Computed values

SnInAlSrO6 [R3, No. 146]; HSE06 (remark: doubtful: it includes the strain energy of another functional's geometry); SrIn2SnO6–SrAl2SnO6 mixing energy (R-3 endmembers as reference) 25.28 meV/atom